First-principles data

r2SCAN+rVV10 run on bare copper(111), reaction MoCl5 → MoCl4* + Cl* at a full inhibitor layer of butanethiol (bound by BuSH → C4H9S* + ½ H2; 6.1 per nm²), less one molecule per cell,, 1.48 nm² cell (remark: not checked against measurements; includes a rearrangement of the surface; the inhibitors move aside, over an unknown barrier) finished: ΔE, separated reactants → adsorbed products = -2.09 eV
HSE06-D3(BJ)//r2SCAN+rVV10 with a ωB97M-V cluster correction run on Si(110):H with one H per top Si, etch step I(g) → I (on its neighbour Si), with the surface's Si-Si parted (the first reaction of I• near the Si-Si chain bond of (*Si)(*SiH)2SiI), 1.25 nm² cell (remark: r2SCAN+rVV10 missed its lab check on barriers; a barrierless path may exist; another bond may react more easily; semilocal DFT tends to lower or remove radicals' barriers; without the halogen atom's spin-orbit coupling) finished: ETS relative to the separated reactants = 0.03 eV
RPBE//rev-vdW-DF2 run on Pt₅P₂ (No. 15) (remark: not checked against measurements) finished: ΔHf(298 K) from Pt(s) and P(s, black), harmonic approximation = -0.392 eV/atom
r2SCAN+rVV10 run on Ge(100)-(2×1) surface made up of H–Ge–Ge–SH dimers with all SH groups on one side of the row, band of the bend of SH bonded to Ge (4 modes per cell), 1.3 nm² cell (remark: not checked against measurements; this method's intensities are noisy on Si and Ge, and weak ones by twofold or more) finished: IIR per cell (E ⊥ surface) = 2.6 km/mol
r2SCAN+rVV10 run on AlN(0001) surface terminated by NH₂ on three quarters of the top Al and by NH₃ on the remaining quarter, reaction N-H* + MoO2Cl2 → N-MoO2Cl* + HCl, 1.00 nm² cell (remark: not checked against measurements; other bonds change too; the polar slab has an unscreened field) finished: ΔEr for non-interacting reactants going to non-interacting products = -0.24 eV
r2SCAN+rVV10 run on wurtzite GaN with Y on 8.33% of the cation sites, (0001) film at +2% biaxial strain, one quasi-random Ga44Y4N48 cell finished: average Born effective charge of Ga perpendicular to the c axis = 2.68 e, average Born effective charge of Ga along the c axis = 2.78 e, average Born effective charge of Y perpendicular to the c axis = 3.16 e, average Born effective charge of Y along the c axis = 3.57 e, average Born effective charge of N perpendicular to the c axis = -2.72 e, average Born effective charge of N along the c axis = -2.85 e
r2SCAN-D4//ωB97X-D3(BJ) run on gas-phase ion-pair formation e⁻ + Nb(NtBu)F → NbF⁻ + NtBu⁺ (rearranged) + e⁻ (remark: not checked against measurements; a ground state's spin is unsure) finished: thermodynamic energy threshold E_thr at 0 K = 10.45 eV
r2SCAN+rVV10 run on TiO₂ anatase, (100) film at +2% biaxial strain, space group Imma, the ideal anatase cell's axes (remark: this method missed its lab check; r2SCAN+rVV10 missed a lab check of how strain shifts anatase's soft mode) finished: soft-mode frequency along the a axis = 273 cm^-1, frequency of the soft mode polarized along b = 187 cm^-1, c-axis soft-mode frequency = 325 cm^-1, relative contribution of the soft mode to the lattice dielectric constant along a = 0.75, relative contribution of the soft mode to the lattice dielectric constant along b = 0.93, soft-mode fraction of the ionic dielectric constant along c = 0.99
PBEsol ΔSCF on r2SCAN geometries run on 4H-SiC, complex formed by a substitutional Ge impurity at the Si site and a vacancy on the C sublattice, 4H polytype, charge +2, on the C site with 4 Si at 1.89 Å and the Si site with 4 C at 1.89 to 1.90 Å, atom: Si with 3 C at 1.85 Å, 2.0 Å from the defect (remark: such values missed their lab check; the frozen core may make Si's shifts 10 to 20% too large) finished: Si 2p core-level shift relative to the same site in the perfect crystal = 0.97 eV, Si 2p core-level binding energy shift relative to the average over Si sites in the perfect crystal = 0.99 eV
RPBE//rev-vdW-DF2 run on the reaction SiH2I* → SiHI* + H* on Si/Ti-terminated C54-TiSi2(131) (axes a < b < c) (remark: the barrier may be too low, as DFT didn't follow the whole path) finished: intrinsic activation energy of the surface step, from the adsorbed reactant = 0.51 eV
HSE06 (partly with r2SCAN force constants) + T-matrix and Boltzmann transport run on zincblende GaP, substitutional H impurity at the P site, charge +2, H relaxed off the site, no free-carrier scattering, 1e20 defects/cm³ (remark: the same calculation in r2SCAN missed its lab check on dopants that give free carriers; the defect's scattering is probably a little low; rough, as an atom is too loosely held to be harmonic) finished: mean phonon scattering rate at 0.5 THz due solely to defect-induced IFC changes = 0.17 ns⁻¹, mean phonon scattering rate at 1 THz due solely to defect-induced IFC changes = 4.5 ns⁻¹, mean phonon scattering rate at 1.5 THz due solely to defect-induced IFC changes = 110 ns⁻¹, mean phonon scattering rate at 2 THz due solely to defect-induced IFC changes = 110 ns⁻¹, mean phonon scattering rate at 3 THz due solely to defect-induced IFC changes = 93 ns⁻¹
r2SCAN+rVV10 run on hydrogen-covered (100) face of Si₀.₅Ge₀.₅ (2×1 phase, one H bound to each dimer atom), gain peak (mostly the rock of CH3 bonded to N; the lower in wavenumber of 2 such) in the infrared difference spectrum (after less before, reacting groups only, field normal to the surface, 20 cm-1 line width) of the step Si-H* + Hf(NMe2)4 → Si-Hf(NMe2)3* + HNMe2, 1.2 nm² cell (remark: not checked against measurements; this method's intensities are noisy on Si and Ge, and weak ones by twofold or more; one random arrangement of the alloy; the product may have lower forms) finished: per-cell gain in infrared absorption intensity, given as that of one equally tall line = 6.3 km/mol
LAK on r2SCAN geometries run on amorphous In-Ga mixed oxide with a molar In-to-Ga ratio of 1:2, In atom (neighbours O at 2.12, 2.14, 2.15 and 2.31 Å; nearest metal Ga at 3.00 Å; 2.0 Å from the defect) with the most spin in its sphere at an O vacancy (charge +1; the missing O was bonded to 1 In and 3 Ga; nearest metals In at 2.0 Å, Ga at 2.1 Å, Ga at 2.2 Å, Ga at 2.4 Å and Ga at 3.1 Å) (remark: not checked against measurements; a learned potential made the glass; the isotropic part lacks core polarization; this form is never the stable one in HSE06) finished: isotropic hyperfine interaction with the indium-115 nucleus = 4954 MHz, ¹¹⁵In HFCC (smallest-magnitude principal component) = 4879 MHz, principal ¹¹⁵In hyperfine coupling constant of intermediate magnitude = 4885 MHz, ¹¹⁵In A-tensor principal value (largest by absolute value) = 5097 MHz
ωB97M-V//ωB97X-D3(BJ) run on gaseous PtOF⁺, triplet, cation of: fluorooxoplatinum (remark: the singlet is spin-contaminated, so the true gap is probably about twice this) finished: singlet energy relative to the triplet (without ZPE) = 0.17 eV
scalar-relativistic CCSD(T) run on isolated neutral Sr–Ba atom pair, lowest electronic state found, relative to the separate atoms (remark: not checked against measurements; less sure, as one determinant describes the pair poorly) finished: interaction energy ΔE_int at 2.4 Å = 4.075 eV, interaction energy ΔE_int at 2.6 Å = 2.748 eV, interaction energy ΔE_int at 2.8 Å = 2.023 eV, interaction energy ΔE_int at 3 Å = 1.609 eV, interaction energy ΔE_int at 3.75 Å = 0.421 eV
ωB97M-V//r2SCAN+rVV10 run on Hf(OMe)4 adsorbed on amorphous SiO2 with 2.1 OSiMe3 and 2.1 OH per nm², coverage 0.69 per nm², intact (remark: not checked against measurements; one small patch, and a learned potential made the glass; counts from the monomer, though the vapour can be largely dimers; the surface is metastable, as it has a lower form; at best metastable, as a reacted form is lower in r2SCAN+rVV10) finished: adsorbate binding energy Eb (more negative = stronger binding) = -1.30 eV